Simulation summary

| Compound | Space group | System | lab value | Theory | Remark | Result |
|---|---|---|---|---|---|---|
| double perovskite BYNO | - | (110) surface plane, 11.9 Å film | - | PW91 | - | ionization potential 4.94 eV |
| rock-salt yttrium antimonide | No. 225 | Se(Sb) center, 1 in 16 | - | PBEsol | - | DOS near EF (about ±0.4 eV) 0.179 states/eV per atom |
| In3P2Sb | No. 156 | O(P) center (site 1 of 2), 1 in 8 | - | LDA | - | a-axis lattice constant 4.214 Å; unit cell dimension c 10.43 Å; average distance from the dopant site to its 4 nearest neighbors 2.282 Å; change in cell volume per atom -3.202 % |
| Sn2SiGeO8 | P1 | - | - | PBE | doubtful: it includes the strain energy of another functional's geometry | energy of mixing ΔE_mix (reference states: SnSiO4 and SnGeO4, both in space group C2) 6.522 meV per atom |
| Ge2Sb2SnTe6 | No. 8 | Ga(Ge) center (site 1 of 2), 1 in 6 | - | LDA | - | DOS near EF (about ±0.4 eV) 0.208 states/eV per atom |
| Al6AsP4Sb | No. 8 | - | - | PBEsol | - | a-axis lattice constant 6.876 Å; b-axis lattice constant 11.91 Å; unit cell dimension c 6.876 Å; density 3.017 g/cm^3; mean nearest-neighbour (NN) spacing 2.397 Å; β angle of the conventional unit cell 109.4 ° |
| zinc-blende cadmium(II) oxide | - | V(O)⁰ center, 32-atom cell | - | PBE | - | average displacement of first-nearest-neighbor atoms away from the defect site -0.203 Å; maximum change in position of a host atom 0.203 Å |
| ClSbSn2 | No. 166 | (11-20) surface plane, 9.0 Å film | - | PBE | - | EA 4.03 eV |
| Hf2S10Zr3 | No. 12 | 2D slab, 1 layer | - | PET-OMAD-S+D3(BJ) (machine-learned potential) | - | cleavage energy 0.67 J/m² |
| In5PAs4 | Cm | Ge substituting for As (site 1 of 4), 1 in 12 | - | PBEsol | doubtful | ΔE_sub 1.11 eV |
| Sn3GeO8 | Immm | - | - | LDA | - | atomic volume 11.2 Å³ per atom |
| GeO12Si4Sn | No. 5 | - | - | PBE | - | atomic volume 14.2 Å³ per atom |
| C3Ga3In | No. 187 | - | - | PBEsol | - | lowest optical phonon frequency at Γ (imaginary shown as negative) 71.43 cm-1 |
| HfZrNbTe6 | - | I substituting for Te (next to 1 Hf and 2 Zr) in a sheet, 1 in 18 | - | r²SCAN | doubtful | WF 4.58 eV |
| Al2GaN4Sc | No. 6 | V(N)⁰ center (next to 3 Al and 1 Ga), 32-atom cell, from the pure elements | - | PET-OMat-S (machine-learned potential) | - | E_form 3.90 eV |
| wurtzite AlSb | P63mc | (11-20) surface, 8.7 Å film | AlSb (F-43m): ionisation energy 5.2 eV | PBE+D3 | - | ionization potential 5.04 eV |
| Bi2GeTe4 | No. 166 | 2D slab, 1 layer | - | rev-vdW-DF2 | - | EA 4.38 eV |
| Mg2N2Sr | No. 164 | (11-20) surface plane, 3.6 Å film | - | rSCAN | - | ionization potential 3.27 eV |
| rutile tungsten dioxide | - | (001) surface plane, 5.3 Å film | WO2 (P21/c): work function 4.95 eV | PBEsol | - | WF 3.85 eV |
| HfSe4Ta | No. 10 | - | - | LDA (VWN) | - | computed bandgap energy 0.00 eV |
| CoNiSi4 | No. 166 | - | - | PBEsol | - | a-axis lattice constant 3.770 Å; unit cell dimension c 18.50 Å |
| Ge2HfO8Si | No. 47 | - | - | PBEsol | - | atomic volume 9.9 Å³ per atom |
| O4TiW | No. 65 | (010) surface plane, 13.7 Å film | - | r²SCAN | - | DOS near EF (about ±0.2 eV) 0.657 states/eV per atom |
| Mg4P2Se | No. 123 | Sb(Se) center, 1 in 4 | - | PBEsol | doubtful: it includes the strain energy of another functional's geometry | ΔE_sub 3.00 eV |
| corundum-type indium sesquioxide | No. 167 | (0001) surface plane, 9.7 Å film | - | PBEsol | - | γ_surf 1.21 J/m² |
| sphalerite (zinc(II) sulfide) | - | V(Zn)⁰ center, 32-atom cell, Zn-rich | - | PET-OMat-S (machine-learned potential) | - | E_form 4.20 eV |
| Mg2Cd2HgTeSe4 | C2 | (100) surface, 4.8 Å film | - | HSE06@PBE | - | computed bandgap energy 2.10 eV |
| HgSeTeZn | No. 160 | - | - | PET-MAD-S 1.6 (machine-learned potential) | - | VRH shear modulus G 18.30 GPa; Young's modulus E in the Hill approximation 48.58 GPa; elastic stiffness coefficient c11 74.98 GPa; elastic stiffness coefficient c12 33.20 GPa; elastic stiffness coefficient c13 29.62 GPa; elastic stiffness coefficient c33 87.67 GPa |
| α-zirconium | - | - | - | r²SCAN | - | DOS near EF (about ±0.4 eV) 0.952 states/eV per atom |
| GaN5Sc4 | No. 166 | V(Ga)⁰ center, 40-atom cell, from the pure elements | - | PET-OMat-S (machine-learned potential) | - | E_form 5.43 eV |
| B2Sc6SnTl | No. 225 | - | - | r²SCAN | - | DOS near EF (about ±0.4 eV) 0.424 states/eV per atom; energy of mixing ΔE_mix (reference states: Sc3BSn and Sc3BTl, both in space group Pm-3m) -6.757 meV per atom |
| WMoSeTe3 | Pm | sheet, 1 layer | - | LDA | doubtful: it includes the strain energy of another functional's geometry | E_form -0.25 eV atom⁻¹ |